| compound | space group | system | method | remark | result |
|---|---|---|---|---|---|
| SiO$_{2}$(001) [I$\bar{4}$2d]/SrS(100) [Fm$\bar{3}$m] | - | - | r2SCAN+rVV10 | - | W$_{sep}$ 0.60 J/m^2; dipole-induced potential shift at the interface 1.42 eV |
| GeO$_{2}$(10$\bar{1}$1) [P3$_{1}$21]/La$_{2}$SiO$_{5}$(100) [P2$_{1}$/c] | - | - | r2SCAN+rVV10 | - | W$_{sep}$ 1.16 J/m^2; dipole-induced potential shift at the interface 1.67 eV |
| BC8 silicon | - | for T = 300 K | r²SCAN | - | upper cut-off frequency enclosing 50% of the integrated spectral thermal conductivity κ(ω) for 100 nm grains 139 1/cm; upper cut-off frequency enclosing 90% of the integrated spectral thermal conductivity κ(ω) for 100 nm grains 321 1/cm |
| KMnVS$_{3}$ | No. 63 | - | r2SCAN shifted to the HSE06 gap | - | direct absorption coefficient at 589 nm 16 per μm |
| BaSr2MgSi2O8 | P-3m1 | Co on Mg's site, in the growth that favours it most | r2SCAN with HSE06 band edges | further charges may be stable | defect formation energy at mid-gap 0.28 eV |
| amorphous Al0.8Ge0.2O1.6 on Ge | - | - | r²SCAN | a learned potential made the glass; this method failed its lab check | gate dielectric density 3.375 g/cc; electronic dielectric constant of the gate insulator 2.780 |
| MnPt2Cu | P4/mmm | - | r²SCAN | - | E_above_hull 19 meV atom⁻¹; total density of states (TDOS) at E$_{F}$ 0.34 per eV per atom; bare Sommerfeld coefficient 3.20 mJ/(mol K²) |
| C$_{34}$H$_{22}$N$_{2}$S$_{6}$ | No. 2 | - | r2SCAN+rVV10 shifted to the HSE06 gap | - | refractive index at 589 nm 1.61 |
| Hf$_{4}$IrAu | No. 123 | 193Ir Mössbauer spectrum | r²SCAN | - | ΔE$_{Q}$(Ir) -1.74 mm/s; V$_{zz}$(Ir) -11.3 ×10²¹ V/m²; Ir-site field-gradient asymmetry parameter 0.00 |
| Pt4Au2Si7 | C2/m | 197Au Mössbauer spectrum | r²SCAN | - | ΔE$_{Q}$(Au) 1.51 mm/s; V$_{zz}$(Au) 12.7 ×10²¹ V/m²; Au-site field-gradient asymmetry parameter 0.88 |
| Ca2CrSbO6 | P21/c | - | r2SCAN + SOC | - | Cr orbital moment for magnetization along [−0.91 0 1] -0.028 μB; Cr orbital moment for magnetization along [1 0 0.49] -0.028 μB |
| InAs(001) with an Yb$_{3}$Si$_{5}$ overlayer | - | - | r²SCAN | - | specific interface energy γ$_{i}$ 0.30 J/m^2 |
| Pm-3m SrTiO3(110) on R-3m SrUO4(11-20) | - | - | r2SCAN+rVV10 | - | dipole-induced potential shift at the interface 2.53 eV |
| Sc$_{3}$Co$_{2}$ | No. 164 | - | r²SCAN | The state that began with all its spins parallel has lost its moments, and lies 17 meV per spin above this order in r2SCAN, which is far less than parallel spins do in the model. So its spins don't follow the model, and none of these values can be relied on | mean spins by Hirshfeld partitioning (Co) 0.69 μB |
| AuInS$_{2}$ | No. 194 | - | HSE06 + SOC | - | undoped a-axis Seebeck coefficient at 900 K -498 μV K⁻¹; Seebeck coefficient along c at zero doping and T = 900 K -378 μV K⁻¹ |
| IrSbSe | No. 29 | - | r²SCAN | - | V$_{zz}$(Ir) -6.95 ×10²¹ V/m²; Ir-site field-gradient asymmetry parameter 0.18; Ir NQCC (absolute value) 137 MHz; highest Ir NQR frequency 69.0 MHz |